DFT results

r2SCAN run on BaMgTe2O7 in Ama2, at 300 K finished: lattice thermal conductivity (κ_l) along [100] = 5.8 W m⁻¹ K⁻¹, κ_lat (b axis) = 2.0 W m⁻¹ K⁻¹, LTC along the c-axis = 3.9 W m⁻¹ K⁻¹